{"formula": "In2Ga2As3Sb", "sg": "Cmm2", "xc": "PET-OMat-S (machine-learned potential)", "bulk modulus [GPa]": 49}
{"formula": "tetragonal ordered Hf₁.₅Ti₁.₅Fe₂Ni", "sg": "I4/mmm, no. 139", "xc": "DFT-PBEsol", "bulk modulus [GPa]": 185}